Compound	Symmetry	System	Method	Remark	Result
La4B4Cl5	C2/m	r2SCAN structure, axes b < c < a	HSE06 + Boltzmann transport with a constant mean free path	the same calculation in r2SCAN missed its lab check; may not be converged; so anisotropic that a polycrystal's value can lie far from the mean; numerically unsure, as it hardly conducts in one direction	1/(e·abs(mean R_H)) at 295 K 0.0435 ×10²² cm⁻³
Nb3Si2	P4/mbm	r2SCAN structure	r²SCAN + Boltzmann transport with a constant mean free path	this method missed its lab check	1/(e·abs(mean R_H)) at 295 K 2.69 ×10²² cm⁻³; Hall mobility per nm of mean free path at 295 K 1.81 cm²/(V s)
Ge3Lu5	P63/mcm	r²SCAN geometry	HSE06 + Boltzmann transport with a constant mean free path	the same calculation in r2SCAN missed its lab check	1/(e·abs(mean R_H)) at 295 K 0.525 ×10²² cm⁻³; Hall mobility per nm of mean free path at 295 K 3.14 cm²/(V s)
C11b CuHf2	-	r²SCAN geometry	r²SCAN + Boltzmann transport with a constant mean free path	this method missed its lab check; the bands' parts of the mean Hall coefficient nearly cancel, so unequal scattering could change even its sign	1/(e·abs(mean R_H)) at 295 K 72.8 ×10²² cm⁻³; Hall mobility per nm of mean free path at 295 K 0.0469 cm²/(V s)
ScRe2	P63/mmc	r2SCAN structure	r²SCAN with spin–orbit coupling + Boltzmann transport with a constant mean free path	the same calculation in r2SCAN missed its lab check; the mean Hall coefficient's sign depends on the scattering that is assumed	1/(e·abs(mean R_H)) at 295 K 9.72 ×10²² cm⁻³; Hall mobility per nm of mean free path at 295 K 0.453 cm²/(V s)
Rh3Te4	C2/m	relaxed using the r2SCAN functional, b the shortest axis and a the longest	HSE06 + Boltzmann transport with a constant mean free path	the same calculation in r2SCAN missed its lab check	1/(e·abs(mean R_H)) at 295 K 1.97 ×10²² cm⁻³; Hall mobility per nm of mean free path at 295 K 1.42 cm²/(V s)
BaPd2As2	I4/mmm	r2SCAN structure	PBEsol + Boltzmann transport with a constant mean free path	the same calculation in r2SCAN missed its lab check; so anisotropic that a polycrystal's value can lie far from the mean	1/(e·abs(mean R_H)) at 295 K 20.6 ×10²² cm⁻³; Hall mobility per nm of mean free path at 295 K 0.160 cm²/(V s)
Lu6MoSb2	P-62m	r²SCAN geometry	HSE06 + Boltzmann transport with a constant mean free path	the same calculation in r2SCAN missed its lab check; without dispersion, so weakly bound layers or chains may lie too far apart; so anisotropic that a polycrystal's value can lie far from the mean	1/(e·abs(mean R_H)) at 295 K 0.131 ×10²² cm⁻³; Hall mobility per nm of mean free path at 295 K 3.45 cm²/(V s)
CaGaSn	P63/mmc	r2SCAN structure	r²SCAN + Boltzmann transport with a constant mean free path	this method missed its lab check	1/(e·abs(mean R_H)) at 295 K 0.173 ×10²² cm⁻³; Hall mobility per nm of mean free path at 295 K 3.63 cm²/(V s)
antiperovskite AlLa3N	Pm-3m	r²SCAN geometry	r²SCAN with spin–orbit coupling + Boltzmann transport with a constant mean free path	the same calculation in r2SCAN missed its lab check; without dispersion, so weakly bound layers or chains may lie too far apart	1/(e·abs(mean R_H)) at 295 K 3.37 ×10²² cm⁻³; Hall mobility per nm of mean free path at 295 K 0.809 cm²/(V s)
Ba5Al5Sn	P-6m2	r2SCAN structure	r²SCAN + Boltzmann transport with a constant mean free path	this method missed its lab check	1/(e·abs(mean R_H)) at 295 K 0.891 ×10²² cm⁻³; Hall mobility per nm of mean free path at 295 K 1.49 cm²/(V s)
Au4KSn6	Fddd	relaxed using the r2SCAN functional, a the shortest axis and c the longest	LAK + Boltzmann transport with a constant mean free path	the same calculation in r2SCAN missed its lab check; so anisotropic that a polycrystal's value can lie far from the mean	1/(e·abs(mean R_H)) at 295 K 0.687 ×10²² cm⁻³; Hall mobility per nm of mean free path at 295 K 3.43 cm²/(V s)
WAlB	Cmcm	r2SCAN structure, axes c < a < b	HSE06 + Boltzmann transport with a constant mean free path	the same calculation in r2SCAN missed its lab check; so anisotropic that a polycrystal's value can lie far from the mean	1/(e·abs(mean R_H)) at 295 K 0.569 ×10²² cm⁻³; Hall mobility per nm of mean free path at 295 K 4.52 cm²/(V s)
AuNa2	I4/mcm	r²SCAN geometry	LAK + Boltzmann transport with a constant mean free path	the same calculation in r2SCAN missed its lab check; so anisotropic that a polycrystal's value can lie far from the mean	1/(e·abs(mean R_H)) at 295 K 3.15 ×10²² cm⁻³; Hall mobility per nm of mean free path at 295 K 1.26 cm²/(V s)
La3Pt2	R-3	r²SCAN geometry	r²SCAN with spin–orbit coupling + Boltzmann transport with a constant mean free path	the same calculation in r2SCAN missed its lab check; the mean Hall coefficient's sign depends on the scattering that is assumed	1/(e·abs(mean R_H)) at 295 K 1.17 ×10²² cm⁻³; Hall mobility per nm of mean free path at 295 K 1.48 cm²/(V s)
MoP2	Cmc21	r2SCAN structure, axes a < c < b	r²SCAN with spin–orbit coupling + Boltzmann transport with a constant mean free path	the same calculation in r2SCAN missed its lab check; so anisotropic that a polycrystal's value can lie far from the mean	1/(e·abs(mean R_H)) at 295 K 0.695 ×10²² cm⁻³; Hall mobility per nm of mean free path at 295 K 1.87 cm²/(V s)
S2SnTa	P63/mmc	r²SCAN geometry	LAK + Boltzmann transport with a constant mean free path	the same calculation in r2SCAN missed its lab check; may not be converged; so anisotropic that a polycrystal's value can lie far from the mean	1/(e·abs(mean R_H)) at 295 K 3.73 ×10²² cm⁻³; Hall mobility per nm of mean free path at 295 K 0.727 cm²/(V s)
In2Ir	Fddd	relaxed using the r2SCAN functional, a the shortest axis and c the longest	LAK + Boltzmann transport with a constant mean free path	the same calculation in r2SCAN missed its lab check	1/(e·abs(mean R_H)) at 295 K 5.89 ×10²² cm⁻³; Hall mobility per nm of mean free path at 295 K 0.733 cm²/(V s)
rocksalt lanthanum monotelluride	-	r²SCAN geometry	LAK + Boltzmann transport with a constant mean free path	the same calculation in r2SCAN missed its lab check; without dispersion, so weakly bound layers or chains may lie too far apart	1/(e·abs(mean R_H)) at 295 K 1.86 ×10²² cm⁻³; Hall mobility per nm of mean free path at 295 K 2.40 cm²/(V s)
TiRh3	Pm-3m	r2SCAN structure	r²SCAN with spin–orbit coupling + Boltzmann transport with a constant mean free path	the same calculation in r2SCAN missed its lab check	1/(e·abs(mean R_H)) at 295 K 4.46 ×10²² cm⁻³; Hall mobility per nm of mean free path at 295 K 1.96 cm²/(V s)
CaNiN	P42/mmc	r2SCAN structure	r²SCAN + Boltzmann transport with a constant mean free path	this method missed its lab check; so anisotropic that a polycrystal's value can lie far from the mean; numerically unsure, as it hardly conducts in one direction	1/(e·abs(mean R_H)) at 295 K 3.04 ×10²² cm⁻³
CsGa7	R-3m	r²SCAN geometry	r²SCAN + Boltzmann transport with a constant mean free path	this method missed its lab check; so anisotropic that a polycrystal's value can lie far from the mean	1/(e·abs(mean R_H)) at 295 K 0.113 ×10²² cm⁻³; Hall mobility per nm of mean free path at 295 K 11.2 cm²/(V s)
LuNiGe3	Cmmm	r2SCAN structure, axes c < a < b	r²SCAN + Boltzmann transport with a constant mean free path	this method missed its lab check; the bands' parts of the mean Hall coefficient nearly cancel, so unequal scattering could change even its sign; so anisotropic that a polycrystal's value can lie far from the mean	1/(e·abs(mean R_H)) at 295 K 12.5 ×10²² cm⁻³; Hall mobility per nm of mean free path at 295 K 0.243 cm²/(V s)
palladium ditelluride	P-3m1	r²SCAN geometry	LAK + Boltzmann transport with a constant mean free path	the same calculation in r2SCAN missed its lab check; without dispersion, so weakly bound layers or chains may lie too far apart	1/(e·abs(mean R_H)) at 295 K 1.43 ×10²² cm⁻³; Hall mobility per nm of mean free path at 295 K 3.11 cm²/(V s)